Computed values

formula	case	theory	remark	result
adsorbate-free Ru (0001) facet	C atom (bonded to H and 2 C, and to Ru of the surface) of intact adsorbed hexafluoroacetylacetone (enol), coverage 0.99 per nm²	PBEsol ΔSCF on r2SCAN+rVV10 geometries	its lab check passed, but had no case like this	C 1s binding energy (referenced to the Fermi level, calibrated to one measured line) 284.47 eV
hydroxylated monoclinic ZrO2(-111), with 4.5 bridging OH per nm²	C atom (bonded to H and 2 C) of intact adsorbed acetylacetone (enol), coverage 0.75 per nm²	PBEsol ΔSCF on r2SCAN+rVV10 geometries	its lab check passed, but had no case like this; at best metastable, as a reacted form is lower; a bond of the surface opens	binding energy Eb of the carbon 1s level with respect to the vacuum level of the surface without adsorbates (calibrated to one measured line) 289.29 eV
bare monoclinic-phase HfO₂ (1̄11) substrate	C atom (bonded to 2 H, N and C, and to Hf of the surface) of intact adsorbed Hf(NEtMe)4, coverage 0.76 per nm²	HSE06 ΔSCF on r2SCAN+rVV10 geometries	its lab check passed, but had no case like this	binding energy Eb of the carbon 1s level with respect to the vacuum level of the surface without adsorbates (calibrated to one measured line) 290.96 eV
gaseous iodoethane (EtI)	C atom (bonded to 3 H and C), isolated molecule	PBEsol ΔSCF on r2SCAN+rVV10 geometries	-	C 1s binding energy (referenced to the vacuum level, calibrated to one measured line) 291.10 eV; C 1s chemical shift referenced to the carbon atom bonded to 4 H in the free CH₄ molecule 0.26 eV
gaseous pentakis(dimethylamido)niobium (Nb(NMe2)5)	C atom (bonded to 3 H and N; one of 10 alike), isolated molecule	RPBE ΔSCF on r2SCAN+rVV10 geometries	its lab check passed, but lacked some of these elements	C 1s binding energy (referenced to the vacuum level, calibrated to one measured line) 290.48 eV; C 1s chemical shift referenced to the carbon atom bonded to 4 H in the free CH₄ molecule -0.36 eV
SiO₂ (amorphous, dried, strained and exposed Si, free OH: 1.4/nm²)	C atom (in C4F6; bonded to 2 C and F) of reacted hexafluorobutadiene (inserted into a surface Si-O bond), coverage 0.69 per nm²	PBEsol ΔSCF on r2SCAN+rVV10 geometries	its lab check passed, but had no case like this; one small patch, and a learned potential made the glass; the surface is metastable, as it has a lower form; other products may be lower	binding energy Eb of the carbon 1s level with respect to the vacuum level of the surface without adsorbates (calibrated to one measured line) 293.31 eV
adsorbate-free Mo (110) facet	C atom (bonded to O and 2 C, and to Mo of the surface) of intact adsorbed acetone, coverage 0.89 per nm²	PBEsol ΔSCF on r2SCAN+rVV10 geometries	-	C 1s binding energy (referenced to the Fermi level, calibrated to one measured line) 285.27 eV
bare RuAl(110)	C atom (bonded to 2 H and 2 C) of intact adsorbed CpH, coverage 1.00 per nm²	RPBE ΔSCF on r2SCAN+rVV10 geometries	its lab check passed, but had no case like this	C 1s binding energy (referenced to the Fermi level, calibrated to one measured line) 284.40 eV
bare C54-TiSi2(001)	C atom (bonded to 3 H and Si; one of 3 alike) of intact adsorbed SiMe3Cl, coverage 0.64 per nm²	PBEsol ΔSCF on r2SCAN+rVV10 geometries	its lab check passed, but had no case like this; the thin slab distorts; the surface is metastable, as it has a lower form; at best metastable, as a reacted form is lower; a charge-transfer final state, so the main line may lie higher	C 1s binding energy (referenced to the Fermi level, calibrated to one measured line) 285.87 eV
amorphous InGaZnO₄ surface with OH at an areal density of 6.9 nm⁻²	C atom (bonded to H and 2 C; one of 3 alike) of intact adsorbed MgCp2, coverage 0.86 per nm²	PBEsol ΔSCF on r2SCAN+rVV10 geometries	its lab check passed, but had no case like this; one small patch, and a learned potential made the glass; the surface is metastable, as it has a lower form; partly dissociated, with a bond stretched by over 18%; a bond of the surface opens	binding energy Eb of the carbon 1s level with respect to the vacuum level of the surface without adsorbates (calibrated to one measured line) 288.67 eV
bare Cu(111)	C atom (bonded to 2 H, C and I) of intact adsorbed EtI, coverage 1.14 per nm²	RPBE ΔSCF on r2SCAN+rVV10 geometries	its lab check passed, but had no case like this	C 1s binding energy (referenced to the Fermi level, calibrated to one measured line) 284.31 eV
gaseous (2,4-dimethylpentadienyl)(ethylcyclopentadienyl)ruthenium (Ru(EtCp)(dmpd))	C atom (bonded to 3 C and Ru; C-C 1.43 to 1.50 Å, C-Ru 2.15 Å; one of 2 alike), isolated molecule	HSE06 ΔSCF on r2SCAN+rVV10 geometries	its lab check passed, but lacked some of these elements	C 1s binding energy (referenced to the vacuum level, calibrated to one measured line) 290.31 eV; C 1s chemical shift referenced to the carbon atom bonded to 4 H in the free CH₄ molecule -0.53 eV
bare Si(100), with buckled dimers (p(2×2))	C atom (bonded to 3 H and C) of intact adsorbed EtCOOH, coverage 0.85 per nm²	PBEsol ΔSCF on r2SCAN+rVV10 geometries	-	binding energy Eb of the carbon 1s level with respect to the vacuum level of the surface without adsorbates (calibrated to one measured line) 289.58 eV
Ir(111) surface with a 1/4 ML (2×2) oxygen overlayer in fcc hollow sites	C atom (bonded to 3 H and N; C-N 1.40 Å; one of 2 alike) of intact adsorbed SiMe2(NMe2)2, coverage 0.98 per nm²	r2SCAN ΔSCF on r2SCAN+rVV10 geometries	its lab check passed, but had no case like this	C 1s binding energy (referenced to the Fermi level, calibrated to one measured line) 284.74 eV
bare W(110)	C atom (in C5MoO5; bonded to O and Mo, and to 3 W of the surface; C-O 1.39 Å, C-Mo 2.22 Å, C-surface W 2.12 to 2.23 Å) of the adsorbed product of the step Mo(CO)6 → Mo(CO)5* + CO*, coverage 0.88 per nm²	PBEsol ΔSCF on r2SCAN+rVV10 geometries	its lab check passed, but had no case like this; the product may have lower forms	C 1s binding energy (referenced to the Fermi level, calibrated to one measured line) 284.50 eV
gaseous propane (C3H8)	C atom (bonded to 2 H and 2 C), isolated molecule	HSE06 ΔSCF on r2SCAN+rVV10 geometries	-	C 1s binding energy (referenced to the vacuum level, calibrated to one measured line) 290.69 eV; C 1s chemical shift referenced to the carbon atom bonded to 4 H in the free CH₄ molecule -0.15 eV
bare TiN(100)	C atom (bonded to H, O and C, and to Ti of the surface) of intact adsorbed MeCHO, coverage 0.86 per nm²	RPBE ΔSCF on r2SCAN+rVV10 geometries	its lab check passed, but had no case like this	C 1s binding energy (referenced to the Fermi level, calibrated to one measured line) 284.51 eV
bare NiSi(010), in the setting Pnma, whose b is the shortest axis	C atom (bonded to 3 H and Si; one of 3 alike) of intact adsorbed SiHMe3, coverage 0.89 per nm²	PBEsol ΔSCF on r2SCAN+rVV10 geometries	its lab check passed, but had no case like this; the thin slab distorts; the surface is metastable, as it has a lower form; the hole is probably overscreened in this small cell	C 1s binding energy (referenced to the Fermi level, calibrated to one measured line) 284.50 eV
amorphous Si₃N₄ (NH₂: 4.3 nm⁻², NH: 4.3 nm⁻²)	C atom (in C6H10; bonded to 3 H and C; one of 2 alike) of reacted 3-hexyne (inserted into a surface Si-N bond), coverage 0.86 per nm²	PBEsol ΔSCF on r2SCAN+rVV10 geometries	its lab check passed, but had no case like this; one small patch, and a learned potential made the glass; the surface is metastable, as it has a lower form; other products may be lower	binding energy Eb of the carbon 1s level with respect to the vacuum level of the surface without adsorbates (calibrated to one measured line) 288.92 eV
bare Ta(110)	C atom (in C8H10O2Ru; bonded to 3 C and Ru; one of 2 alike) of the adsorbed product of the step Ru(dmbd)(CO)3 → Ru(dmbd)(CO)2* + CO* (dmbd = 2,3-dimethylbutadiene), coverage 0.81 per nm²	PBEsol ΔSCF on r2SCAN+rVV10 geometries	its lab check passed, but had no case like this; the product may have lower forms; a charge-transfer final state, so the main line may lie higher	C 1s binding energy (referenced to the Fermi level, calibrated to one measured line) 284.89 eV
surface-hydroxylated (0001) α-Al₂O₃ (areal density of bridging OH = 15.3 nm⁻²)	C atom (in C4H10Ga; bonded to 2 H, C and Ga; one of 2 alike) of the adsorbed product of the step O-H* + GaEt3 → O-GaEt2* + C2H6, coverage 0.73 per nm²	r2SCAN ΔSCF on r2SCAN+rVV10 geometries	its lab check passed, but had no case like this; the product may have lower forms	binding energy Eb of the carbon 1s level with respect to the vacuum level of the surface without adsorbates (calibrated to one measured line) 287.64 eV
adsorbate-free Co (0001) facet	C atom (in C6H15NSi; bonded to 3 H and C; one of 4 alike) of reacted SiH3(NiPr2) (split into C6H15NSi (on Co) and 2 × H (on Co)), coverage 1.19 per nm²	r2SCAN ΔSCF on r2SCAN+rVV10 geometries	its lab check passed, but had no case like this; other products may be lower; the hole is probably overscreened in this small cell; a charge-transfer final state, so the main line may lie higher	C 1s binding energy (referenced to the Fermi level, calibrated to one measured line) 285.32 eV
gaseous butanethiol (BuSH)	C atom (bonded to 2 H and 2 C; the higher in binding energy of 2 such), isolated molecule	PBEsol ΔSCF on r2SCAN+rVV10 geometries	-	C 1s binding energy (referenced to the vacuum level, calibrated to one measured line) 290.76 eV; C 1s chemical shift referenced to the carbon atom bonded to 4 H in the free CH₄ molecule -0.08 eV